Relaxed structures from a DFT study of interstitial O near the interface of amorphous Al2O3 on amorphous InGaZn4O7

They can include metastable forms and reference structures, such as a clean host or a free molecule. Learned potentials proposed many of the starting structures, and made any amorphous part.

A periodic cell (Al52Ga11In11O156Zn44), relaxed in r2SCAN:
274
Lattice="11 0 0 0 11 0 0 0 25.5228" pbc="T T T"
Zn 3.567 4.396 0.048
Al 3.622 1.353 0.051
Zn 0.55 1.324 0.197
O 5.517 3.891 0.182
O 8.556 7.749 0.183
Al 10.681 4.577 0.354
Zn 2.251 6.959 0.371
Zn 10.514 7.897 0.43
Zn 5.085 8.636 0.387
Ga 6.653 0.504 0.52
O 7.012 9.734 0.593
In 7.556 5.816 0.666
O 3.206 8.835 0.799
Zn 8.617 2.314 1.437
O 2.988 5.596 1.448
O 6.007 7.196 1.448
O 3.943 1.871 1.714
O 10.419 1.55 1.836
O 6.874 1.367 2.133
O 7.744 3.99 2.071
O 10.841 4.469 2.147
O 0.863 7.594 2.085
In 7.739 8.452 2.13
In 5.685 3.188 2.285
Zn 4.456 6.509 2.391
Zn 1.346 5.696 2.579
O 8.7 6.606 2.587
Zn 2.345 8.886 2.627
Zn 10.703 10.888 2.802
Ga 3.033 0.941 3.05
O 9.525 9.356 2.976
O 1.657 10.668 3.037
Zn 0.32 2.771 3.166
O 4.847 4.864 3.342
Zn 10.459 7.653 3.503
In 8.922 4.812 3.647
O 3.78 7.896 3.626
O 6.941 9.576 3.675
Zn 6.309 0.609 3.848
O 2.144 2.42 3.808
O 4.397 10.969 3.806
O 5.48 2.489 4.394
O 1.928 5.457 4.45
Zn 5.239 8.952 4.437
Ga 8.64 9.998 4.627
O 10.171 3.352 4.705
In 3.396 3.837 4.683
O 10.264 0.154 4.798
Zn 5.709 5.745 4.849
O 0.902 8.345 4.823
O 9.925 6.295 5.059
Zn 2.589 7.291 5.073
Zn 1.002 10.293 5.208
O 7.536 5.003 5.279
O 7.66 0.431 5.375
O 6.324 7.377 5.587
Zn 4.294 0.552 5.673
In 0.349 4.813 5.748
O 8.886 8.631 5.849
Zn 9.409 1.577 5.91
Ga 8.097 6.838 5.93
O 2.441 0.24 6.131
O 4.639 4.633 6.111
In 6.44 3.227 6.187
O 5.017 9.758 6.199
O 1.82 3.582 6.625
In 10.739 7.921 6.58
O 3.254 7.722 6.832
Zn 6.61 10.789 6.905
O 5.391 1.453 7.035
Zn 1.511 1.644 6.962
O 8.188 2.474 7.162
Zn 5.33 8.153 7.255
O 0.548 6.147 7.437
O 0.775 9.5 7.377
Zn 2.836 9.617 7.369
O 10.691 1.5 7.543
O 8.692 6.823 7.748
Zn 4.674 5.099 7.992
O 6.249 4.026 8.233
Zn 2.334 6.772 8.207
O 6.667 9.566 8.4
Ga 1.973 3.814 8.495
O 5.578 6.745 8.539
Zn 0.005 10.831 8.532
Zn 4.247 1.18 8.578
Zn 9.709 2.856 8.562
O 2.533 2.069 8.771
Zn 6.994 2.336 8.819
Zn 7.287 5.582 8.892
O 3.828 10.293 8.919
Zn 10.235 5.703 8.96
O 3.093 5.112 9.092
In 8.259 8.458 9.112
O 0.397 3.966 9.411
O 8.792 4.443 9.412
O 9.459 10.09 9.567
O 2.335 7.672 9.849
O 5.69 1.364 9.94
O 8.579 1.996 10.079
Zn 5.639 10.203 10.081
O 1.091 10.911 10.144
O 10.424 7.116 10.271
O 7.491 7.03 10.411
Zn 5.475 7.255 10.406
In 2.781 9.559 10.653
Ga 8.533 0.301 10.759
In 2.094 1.645 10.84
Ga 1.08 7.19 11.077
Ga 8.425 3.636 11.168
Zn 3.456 5.054 11.234
O 4.713 8.816 11.244
Zn 10.718 9.772 11.2
O 3.631 3.137 11.278
O 7.179 10.253 11.283
Ga 5.36 2.45 11.413
O 6.599 3.865 11.395
Zn 0.388 4.357 11.388
Zn 8.935 6.934 11.73
O 3.264 0.237 11.816
O 9.612 4.923 11.907
O 4.913 6.111 11.941
O 1.155 8.769 12.008
O 9.8 0.226 12.1
O 0.718 2.581 12.102
O 1.691 5.707 12.054
O 9.365 8.647 12.599
O 8.561 2.528 12.825
Zn 6.462 5.316 12.777
Ga 10.243 1.754 12.919
Zn 4.635 7.801 13.002
Zn 7.689 9.571 13.028
O 5.37 1.599 13.065
Al 3.955 0.519 13.372
O 8.002 6.322 13.551
Zn 10.96 8.711 13.678
Zn 9.803 5.464 13.817
O 2.899 7.497 13.871
Zn 1.633 2.857 14.111
Al 1.904 5.946 14.057
O 6.252 8.315 14.074
Zn 4.564 3.04 14.197
O 3.048 1.66 14.31
O 3.013 4.422 14.254
O 0.551 4.481 14.263
O 0.196 6.889 14.349
O 4.155 9.998 14.31
O 6.325 4.117 14.398
O 0.035 1.607 14.539
Ga 7.864 3.045 14.474
O 7.198 10.57 14.634
O 1.211 9.827 14.709
Al 2.768 8.948 14.879
O 9.252 4.081 14.99
Al 7.524 7.365 14.951
Al 5.714 9.774 15.241
Al 0.353 0.174 15.517
O 7.83 1.88 15.906
O 8.896 8 15.858
O 9.736 10.531 15.94
Al 8.083 0.167 15.991
Al 10.751 3.899 15.983
O 4.407 5.698 16.026
O 1.944 6.031 16.02
Al 5.965 4.807 16.102
O 4.666 3.238 16.198
Al 3.052 4.405 16.179
O 6.829 6.398 16.22
Al 0.345 6.766 16.157
O 1.538 3.307 16.263
O 3.126 8.485 16.534
O 5.333 0.179 16.554
O 6.177 8.863 16.697
O 10.271 5.561 16.781
Al 9.737 9.051 16.942
O 0.962 0.589 17.029
O 0.359 8.311 17.03
O 7.429 4.198 17.064
Al 4.907 1.78 17.166
O 9.96 2.995 17.273
Al 3.481 6.516 17.379
Al 1.649 2.056 17.523
Al 8.049 2.587 17.578
Al 8.667 5.373 17.592
O 7.727 10.891 17.737
Al 6.436 7.447 17.784
Al 1.939 8.734 17.82
O 3.32 1.575 17.954
O 3.118 4.736 17.957
Al 6.048 10.201 17.965
O 6.232 2.329 18.265
O 5.014 6.574 18.425
O 7.798 6.59 18.573
O 2.407 7.246 18.604
O 9.544 9.441 18.677
O 2.211 10.085 18.863
O 8.882 1.861 19.044
O 1.164 2.937 18.971
Al 10.274 3.093 19.101
O 6.028 8.81 19.112
Al 8.947 0.109 19.232
O 9.175 4.553 19.166
O 5.08 0.121 19.318
Al 3.323 0.39 19.271
Al 2.537 4.19 19.508
Al 5.766 3.105 19.756
O 3.968 3.102 20.134
O 6.454 4.705 20.081
O 1.145 5.308 20.069
Al 5.191 5.943 20.071
Al 10.024 8.504 20.077
Al 8.177 5.632 20.174
O 0.748 8.417 20.183
O 10.699 0.249 20.303
Al 2.028 6.978 20.327
O 9.346 6.997 20.482
Al 1.196 10.155 20.454
O 3.573 5.583 20.637
Al 5.061 8.646 20.584
O 7.775 10.825 20.573
Al 6.111 0.334 20.829
O 2.47 0.431 20.83
O 10.552 3.033 20.952
O 3.327 8.341 20.983
O 5.926 2.051 21.172
O 5.859 7.152 21.203
Al 0.574 4.378 21.427
Al 10.754 1.438 21.684
O 9.528 9.19 21.661
O 5.32 9.994 21.673
Al 4.28 2.62 21.871
O 8.366 5.561 22.049
O 2.186 3.773 22.055
O 1.839 6.645 22.146
Al 9.033 7.307 22.204
Al 8.417 10.494 22.246
O 0.974 10.06 22.398
O 9.245 1.139 22.547
Al 3.287 5.338 22.514
Al 2.363 0.321 22.616
O 3.977 1.149 22.812
O 4.718 4.082 22.829
Al 2.978 8.074 22.756
O 6.857 0.31 23.05
O 1.075 1.617 22.96
O 10.789 4.818 22.974
O 7.634 7.945 23.018
Al 5.978 7.218 23.093
O 4.213 6.829 23.172
O 10.438 7.495 23.298
O 7.554 3.38 23.411
Al 8.959 4.584 23.351
Al 10.626 9.311 23.393
Al 5.089 10.571 23.402
O 3.277 9.842 23.508
Al 7.908 1.662 23.573
Al 0.824 6.357 23.666
Al 1.645 3.267 23.782
O 8.979 9.946 23.916
Al 6.042 4.217 24.012
O 2.283 5.096 24.102
O 5.76 8.864 24.113
O 6.532 5.881 24.226
O 1.942 7.866 24.238
Al 7.703 8.895 24.565
O 3.022 2.742 24.771
Al 2.127 9.566 25.024
O 5.052 0.411 25.112
O 0.395 3.158 25.119
O 9.072 4.732 25.138
O 0.303 9.538 25.113
O 8.029 1.486 25.301
O 0.344 6.141 25.437
O 2.18 0.32 25.513

A periodic cell (Al52Ga11In11O156Zn44, charge +1, net moment 1 μB), relaxed in r2SCAN:
274
Lattice="11 0 0 0 11 0 0 0 25.5228" pbc="T T T"
O 2.196 0.315 0.022
Al 3.637 1.349 0.039
Zn 3.583 4.381 0.046
Zn 0.565 1.318 0.198
O 5.531 3.885 0.172
O 8.575 7.751 0.202
Al 10.697 4.574 0.348
Zn 2.301 6.931 0.327
Zn 10.54 7.894 0.411
Zn 5.105 8.642 0.386
Ga 6.664 0.501 0.518
O 7.024 9.73 0.605
In 7.571 5.819 0.652
O 3.222 8.826 0.791
Zn 8.621 2.325 1.416
O 2.999 5.589 1.448
O 6.03 7.199 1.449
O 3.959 1.885 1.698
O 10.421 1.561 1.837
O 6.885 1.366 2.13
O 7.761 4.005 2.06
O 10.851 4.473 2.142
O 0.863 7.606 2.091
In 7.748 8.453 2.148
In 5.709 3.198 2.265
Zn 4.468 6.518 2.377
Zn 1.351 5.707 2.563
O 8.733 6.617 2.618
Zn 2.35 8.889 2.599
Zn 10.638 10.903 2.789
Ga 3.041 0.96 3.014
O 1.642 10.688 3.012
O 9.517 9.35 3.052
Zn 0.326 2.789 3.168
O 4.872 4.879 3.322
Zn 10.467 7.647 3.489
In 8.928 4.814 3.649
O 3.783 7.903 3.614
O 6.952 9.568 3.705
O 2.15 2.417 3.811
O 4.374 10.981 3.813
Zn 6.298 0.622 3.853
O 5.489 2.509 4.362
Zn 5.238 8.958 4.419
O 1.915 5.466 4.45
In 3.414 3.849 4.638
O 10.193 3.399 4.71
Ga 8.631 9.996 4.697
O 10.262 0.168 4.819
Zn 5.752 5.745 4.828
O 0.944 8.415 4.818
Zn 1.07 10.379 5.019
O 9.919 6.382 5.118
Zn 2.614 7.286 5.065
O 7.563 4.994 5.295
O 7.639 0.443 5.385
O 6.371 7.376 5.581
Zn 4.209 0.495 5.687
In 0.359 4.829 5.775
Ga 8.132 6.836 5.949
Zn 9.406 1.556 5.957
O 4.627 4.668 6.07
O 8.886 8.714 6.064
O 2.364 0.179 6.197
In 6.419 3.204 6.166
O 4.993 9.727 6.19
In 10.836 7.988 6.548
O 1.801 3.563 6.667
O 3.209 7.675 6.849
Zn 6.538 10.829 6.887
O 5.304 1.457 7
Zn 1.498 1.635 7.02
O 8.181 2.483 7.163
Zn 5.28 8.112 7.203
Zn 2.792 9.57 7.431
O 0.513 6.167 7.458
O 10.687 1.448 7.609
O 0.815 9.314 7.735
O 8.567 6.789 7.822
Zn 4.601 5.091 7.947
O 6.159 3.979 8.19
Zn 2.259 6.778 8.253
O 6.673 9.682 8.419
Ga 1.95 3.794 8.534
O 5.525 6.758 8.542
Zn 4.224 1.158 8.593
Zn 9.71 2.858 8.572
Zn 7.211 5.52 8.729
Zn 0.075 10.831 8.656
Zn 6.99 2.333 8.805
In 8.37 8.65 8.778
O 2.534 2.077 8.887
O 3.829 10.275 8.926
Zn 10.22 5.715 8.992
O 3.073 5.094 9.13
O 0.358 3.969 9.414
O 8.752 4.48 9.361
O 9.495 10.134 9.667
O 5.692 1.356 9.924
O 2.646 7.623 9.938
O 8.559 2.052 10.072
Zn 5.74 10.207 10.138
Zn 4.77 7.233 10.226
O 10.603 7.07 10.317
O 1.16 10.961 10.285
O 7.213 6.402 10.652
O 7.779 7.623 10.687
In 2.856 9.664 10.718
Ga 8.578 0.383 10.826
In 2.132 1.688 10.996
Ga 8.412 3.684 11.128
Ga 1.255 7.221 11.089
O 4.775 8.859 11.264
Ga 5.426 2.407 11.407
O 6.585 3.856 11.365
Zn 0.403 4.402 11.379
Zn 3.461 4.979 11.353
Zn 10.786 9.945 11.418
O 7.18 10.441 11.429
O 3.716 3.106 11.493
O 3.5 0.335 11.855
O 9.613 4.947 11.857
O 4.875 6.144 11.929
Zn 9.319 6.989 11.909
O 1.272 8.803 12.011
O 9.837 0.458 12.139
O 1.742 5.716 12.085
O 0.754 2.688 12.18
Zn 6.488 5.353 12.712
O 9.53 8.742 12.701
O 8.49 2.657 12.888
Zn 4.801 7.853 12.992
Zn 7.8 9.587 13.038
Ga 10.219 1.984 13.138
O 5.656 1.626 13.163
Al 4.144 0.528 13.458
O 8.055 6.268 13.599
Zn 0.152 8.619 13.724
Zn 9.62 5.197 13.844
O 3.046 7.522 13.877
Al 2.029 6.061 14.049
Ga 7.143 2.451 14.12
Zn 4.362 3.246 14.111
O 6.402 8.329 14.103
Zn 1.615 2.679 14.165
O 2.775 4.418 14.228
O 0.235 6.682 14.189
O 6.226 4.113 14.317
O 4.287 9.967 14.345
O 0.254 1.221 14.396
O 3.231 1.651 14.355
O 10.556 3.703 14.414
O 7.271 10.64 14.617
O 1.336 9.647 14.862
Al 7.623 7.318 14.986
Al 2.934 8.898 14.965
Al 5.85 9.771 15.264
Al 0.423 0.005 15.571
O 7.837 1.906 15.761
O 9.117 7.805 15.849
Al 8.189 0.2 15.979
O 4.368 5.707 16.016
O 1.802 5.99 15.957
Al 0.165 6.728 16.023
O 9.765 10.417 15.956
Al 10.795 3.775 16.135
Al 5.926 4.789 16.056
O 4.643 3.259 16.165
Al 2.981 4.454 16.151
O 6.855 6.381 16.237
O 1.528 3.254 16.265
O 5.366 0.16 16.557
O 10.116 5.412 16.579
O 3.244 8.385 16.61
O 6.433 8.904 16.706
O 7.42 4.157 16.988
Al 9.774 8.97 16.981
O 0.926 0.547 17.085
Al 4.872 1.785 17.108
O 0.375 8.195 17.061
O 9.88 2.86 17.259
Al 3.566 6.501 17.434
Al 1.651 2.004 17.545
Al 7.985 2.533 17.538
Al 8.571 5.37 17.548
O 7.78 0.036 17.724
Al 6.461 7.465 17.81
Al 1.96 8.643 17.834
O 3.32 1.537 17.942
O 3.091 4.738 17.934
Al 6.124 10.254 17.983
O 6.195 2.33 18.213
O 5.07 6.552 18.453
O 7.82 6.607 18.579
O 2.456 7.194 18.641
O 9.504 9.43 18.678
O 2.249 10.032 18.838
O 1.123 2.945 18.938
O 8.805 1.911 19.118
Al 10.222 3.074 19.115
O 9.203 4.58 19.101
O 6.012 8.825 19.083
O 5.119 0.132 19.328
Al 8.971 0.148 19.25
Al 3.359 0.341 19.251
Al 2.533 4.189 19.49
Al 5.77 3.096 19.727
O 3.968 3.11 20.109
O 6.486 4.689 20.068
O 1.158 5.298 20.078
Al 5.222 5.926 20.099
Al 10.025 8.502 20.075
Al 8.214 5.622 20.162
O 0.752 8.41 20.153
O 10.7 0.253 20.271
Al 2.044 6.962 20.344
Al 1.21 10.143 20.421
O 9.368 6.989 20.487
Al 5.064 8.645 20.575
O 7.78 10.803 20.565
O 3.595 5.581 20.65
O 2.476 0.421 20.793
Al 6.128 0.342 20.861
O 10.551 3.031 20.956
O 3.332 8.341 20.988
O 5.93 2.065 21.157
O 5.878 7.161 21.205
Al 0.59 4.364 21.429
Al 10.763 1.429 21.678
O 9.543 9.187 21.662
O 5.323 9.985 21.671
Al 4.281 2.628 21.851
O 8.387 5.546 22.039
O 2.203 3.764 22.059
O 1.85 6.642 22.152
Al 9.046 7.294 22.207
Al 8.422 10.482 22.24
O 0.979 10.062 22.368
O 9.255 1.125 22.537
Al 3.305 5.337 22.518
Al 2.374 0.316 22.584
O 3.983 1.147 22.785
O 4.732 4.083 22.821
Al 2.99 8.076 22.756
O 1.087 1.609 22.947
O 6.858 0.319 23.017
O 10.809 4.811 22.977
O 7.653 7.932 23.029
Al 5.99 7.222 23.094
O 4.226 6.834 23.178
Al 8.976 4.572 23.345
O 10.449 7.493 23.303
O 7.57 3.376 23.408
Al 10.635 9.314 23.378
Al 5.092 10.569 23.395
O 3.279 9.849 23.506
Al 7.919 1.658 23.561
Al 0.832 6.353 23.662
Al 1.657 3.259 23.778
O 8.983 9.946 23.913
Al 6.056 4.213 24.002
O 2.301 5.096 24.106
O 5.778 8.87 24.112
O 6.543 5.879 24.223
O 1.948 7.872 24.234
Al 7.72 8.889 24.572
O 3.035 2.733 24.758
Al 2.138 9.57 25.022
O 5.067 0.409 25.101
O 0.409 3.15 25.117
O 9.088 4.732 25.132
O 0.313 9.55 25.1
O 8.037 1.477 25.289
O 0.366 6.138 25.438

A periodic cell (Al52Ga11In11O156Zn44), relaxed in r2SCAN:
274
Lattice="11 0 0 0 11 0 0 0 25.5228" pbc="T T T"
O 2.189 0.334 0.001
Al 3.632 1.361 0.067
Zn 3.585 4.396 0.074
Zn 0.556 1.32 0.231
O 5.528 3.874 0.193
O 8.578 7.769 0.194
Al 10.693 4.578 0.372
Zn 2.258 6.976 0.397
Zn 5.097 8.648 0.411
Ga 6.657 0.511 0.534
Zn 10.527 7.908 0.467
O 7.019 9.742 0.601
In 7.58 5.825 0.688
O 3.217 8.851 0.81
O 6.019 7.206 1.449
Zn 8.627 2.308 1.451
O 3 5.604 1.454
O 3.959 1.878 1.723
O 10.424 1.549 1.851
O 6.887 1.368 2.143
O 7.758 3.983 2.075
O 0.88 7.603 2.081
In 7.749 8.456 2.143
O 10.854 4.47 2.158
In 5.7 3.19 2.301
Zn 4.473 6.515 2.397
Zn 1.358 5.698 2.583
O 8.695 6.593 2.564
Zn 2.361 8.9 2.651
Zn 10.722 10.885 2.819
O 9.541 9.351 2.975
O 1.673 10.682 3.028
Ga 3.051 0.946 3.062
Zn 0.335 2.768 3.176
O 4.86 4.869 3.339
Zn 10.482 7.663 3.511
In 8.935 4.81 3.646
O 3.802 7.907 3.618
O 6.958 9.578 3.681
O 2.159 2.428 3.806
O 4.416 10.967 3.802
Zn 6.326 0.61 3.862
O 5.483 2.496 4.398
O 1.944 5.466 4.441
Zn 5.253 8.96 4.454
Ga 8.655 10.004 4.633
O 10.187 3.355 4.707
In 3.409 3.841 4.69
O 10.279 0.157 4.798
Zn 5.724 5.75 4.844
O 0.928 8.363 4.802
O 9.94 6.301 5.026
Zn 2.607 7.294 5.06
Zn 1.016 10.31 5.245
O 7.55 5.004 5.271
O 7.676 0.434 5.375
O 6.347 7.383 5.569
Zn 4.325 0.558 5.671
In 0.365 4.822 5.735
O 8.912 8.629 5.844
Zn 9.426 1.595 5.9
Ga 8.115 6.839 5.918
O 2.476 0.26 6.135
O 4.651 4.653 6.106
In 6.452 3.237 6.192
O 5.036 9.767 6.216
O 1.859 3.598 6.596
In 10.772 7.943 6.562
O 3.277 7.738 6.799
Zn 6.639 10.788 6.916
O 5.421 1.458 7.026
Zn 1.542 1.661 6.962
O 8.209 2.489 7.153
Zn 5.375 8.145 7.251
O 0.793 9.546 7.33
O 0.562 6.169 7.398
Zn 2.887 9.623 7.372
O 10.719 1.526 7.527
O 8.682 6.797 7.73
Zn 4.676 5.114 7.986
O 6.233 4.024 8.231
Zn 2.367 6.775 8.158
O 6.74 9.546 8.39
Zn 9.721 2.867 8.549
Ga 1.99 3.841 8.464
Zn 0.024 10.858 8.505
Zn 4.272 1.218 8.565
O 5.551 6.755 8.56
O 2.559 2.107 8.771
Zn 7.026 2.358 8.805
Zn 7.271 5.586 8.89
Zn 10.19 5.71 8.891
O 3.862 10.327 8.939
O 3.091 5.146 9.095
In 8.335 8.435 9.126
O 0.386 4.03 9.312
O 8.775 4.431 9.394
O 9.476 10.132 9.548
O 2.233 7.825 9.699
O 5.73 1.355 9.908
Zn 5.655 10.16 10.023
O 8.586 2.004 10.098
O 10.316 7.212 10.137
O 1.126 10.965 10.115
O 7.474 7.032 10.411
Zn 5.484 7.253 10.43
Ga 8.471 0.289 10.707
In 2.8 9.599 10.661
In 2.13 1.682 10.855
Ga 0.99 7.284 10.902
Ga 8.452 3.652 11.162
Zn 3.454 5.059 11.219
Zn 10.762 9.932 11.174
O 3.678 3.138 11.261
Zn 0.429 4.381 11.289
O 4.687 8.806 11.277
O 7.157 10.206 11.263
Ga 5.402 2.438 11.374
O 6.624 3.861 11.405
Zn 8.902 6.952 11.716
O 9.649 4.983 11.816
O 0.562 2.564 11.884
O 1.656 5.835 11.874
O 1.118 8.802 11.939
O 3.152 0.229 11.952
O 4.921 6.093 11.979
O 9.654 0.187 12.131
O 9.314 8.585 12.673
Zn 6.441 5.242 12.819
Ga 10.242 1.734 12.852
O 8.634 2.642 12.897
O 5.468 1.494 12.958
Zn 4.699 7.796 13.027
Zn 7.747 9.654 13.029
Al 4.081 0.429 13.395
O 1.961 4.111 13.619
O 7.985 6.213 13.608
Zn 10.989 8.686 13.575
Zn 9.784 5.437 13.685
Al 1.884 5.983 13.911
O 2.92 7.442 13.89
O 0.171 6.772 14.12
O 3.264 4.551 14.237
O 6.32 8.265 14.178
O 0.148 1.251 14.343
Zn 4.861 2.862 14.264
O 4.223 9.873 14.337
Zn 1.731 2.311 14.352
O 6.547 4.079 14.512
O 3.408 1.52 14.554
Ga 8.261 3.222 14.63
O 7.208 10.601 14.663
O 10.007 3.919 14.818
O 1.23 9.637 14.777
Al 2.822 8.852 14.925
Al 7.62 7.297 14.972
Al 5.788 9.712 15.281
Al 0.362 0.001 15.531
O 1.452 5.659 15.809
O 9.164 7.833 15.793
O 8.102 1.928 15.942
Al 8.138 0.199 15.986
Al 10.985 6.847 15.954
O 9.717 10.435 15.969
Al 6.011 4.8 16.145
O 4.428 5.736 16.094
O 1.78 3.209 16.159
O 4.75 3.282 16.236
Al 0.149 4.19 16.214
Al 3.152 4.391 16.181
O 6.98 6.36 16.337
O 5.315 0.141 16.588
O 3.152 8.306 16.574
O 10.101 5.6 16.808
O 6.395 8.891 16.764
O 0.963 0.534 17.002
O 0.372 8.241 17.04
Al 9.768 8.998 16.981
Al 4.755 1.741 17.133
O 7.483 4.091 17.095
O 10.664 3.006 17.39
Al 3.627 6.52 17.528
Al 1.419 2.102 17.554
Al 8.567 5.386 17.643
Al 7.788 2.4 17.663
O 7.706 0.085 17.756
Al 1.935 8.65 17.845
O 3.216 1.574 17.939
O 3.079 4.786 17.948
Al 6.497 7.49 17.898
Al 6.069 10.258 18.015
O 6.098 2.3 18.29
O 5.106 6.566 18.526
O 7.808 6.606 18.695
O 2.467 7.219 18.672
O 9.466 9.426 18.677
O 2.207 10.043 18.847
O 8.96 1.924 18.93
Al 10.349 3.147 19.14
O 6.024 8.849 19.147
Al 8.993 0.163 19.25
Al 3.27 0.4 19.246
O 1.308 2.883 19.175
O 9.195 4.549 19.164
O 5.041 0.131 19.346
Al 2.562 4.179 19.53
Al 5.734 3.108 19.802
O 6.487 4.679 20.121
O 1.165 5.304 20.1
Al 10.001 8.484 20.078
O 3.977 3.129 20.155
Al 8.239 5.598 20.235
Al 5.241 5.931 20.175
O 0.731 8.413 20.161
O 10.677 0.261 20.276
Al 2.03 6.968 20.373
Al 1.187 10.141 20.444
O 9.421 6.951 20.531
Al 5.046 8.655 20.619
O 7.772 10.904 20.555
O 3.602 5.589 20.68
O 2.447 0.409 20.823
Al 6.087 0.353 20.856
O 10.53 3.045 20.99
O 3.318 8.347 21.018
O 5.91 2.063 21.206
O 5.873 7.18 21.254
Al 0.611 4.357 21.454
O 9.479 9.188 21.633
Al 10.765 1.436 21.697
O 5.324 9.999 21.695
Al 4.242 2.644 21.903
O 2.226 3.76 22.091
O 8.373 5.559 22.088
O 1.847 6.647 22.177
Al 9.043 7.313 22.233
Al 8.41 10.509 22.237
O 0.936 10.079 22.384
O 9.25 1.141 22.546
Al 2.355 0.318 22.612
Al 3.303 5.345 22.558
O 3.964 1.148 22.807
Al 2.984 8.077 22.792
O 4.736 4.097 22.851
O 6.862 0.317 23.046
O 1.079 1.623 22.964
O 10.812 4.816 22.991
Al 5.985 7.231 23.143
O 7.646 7.937 23.058
O 4.22 6.838 23.209
O 10.453 7.517 23.308
O 7.57 3.38 23.425
Al 8.983 4.572 23.374
Al 10.631 9.326 23.425
Al 5.086 10.578 23.42
O 3.262 9.851 23.515
Al 7.918 1.661 23.585
Al 0.827 6.364 23.691
Al 1.655 3.27 23.814
O 8.985 9.96 23.907
Al 6.06 4.217 24.037
O 2.288 5.101 24.128
O 5.759 8.879 24.127
O 6.536 5.883 24.258
O 1.939 7.878 24.261
Al 7.719 8.91 24.584
O 3.042 2.748 24.778
Al 2.133 9.581 25.05
O 5.059 0.422 25.113
O 0.406 3.156 25.139
O 0.309 9.56 25.13
O 9.086 4.731 25.152
O 8.04 1.479 25.308
O 0.344 6.146 25.451
